DFT results

At the GGA-PBEsol level, adsorbed atomic B on the (0001) surface of Ru in P63/mmc (unreconstructed, with the A step (close-packed, with a square microfacet), on the vicinal (01-19) surface with terraces 10.5 Å wide on average, between A and B steps in turn, one B per 8.1 Å of step, with B in the terrace's middle, in an hcp hollow, bonded to 3 Ru of the terrace) shows a height relative to the unrelaxed terrace of 1.14 angstrom and a d_min(B-Ru) of 2.01 angstrom.